{"formula": "a Ge dangling bond (backed by two Si and one Ge) with added SH near the interface of SiO2 on relaxed Si0.5Ge0.5(001)", "case": "0.9 Å into the Si0.5Ge0.5 from interface 1", "xc": "hybrid DFT (HSE06)", "remark": "one site in one model; shallow levels aren't counted; a lower structure may be missing", "lowest-energy charge state over the entire Si₀.₅Ge₀.₅ bandgap [e]": 0.00}
{"formula": "Si dangling bond (backed by two Si and one Ge) with added OH near the interface of HfO2/SiO2 on Si0.5Ge0.5(001) strained to Si", "case": "0.6 Å beneath interface 1 in Si₀.₅Ge₀.₅, upper (001) Si₀.₅Ge₀.₅–SiO₂ interface", "xc": "hybrid DFT (HSE06)", "remark": "one site in one model; shallow levels aren't counted; a lower structure may be missing; its depth differs with its charge", "lowest-energy charge state over the entire Si₀.₅Ge₀.₅ bandgap [e]": 0.00}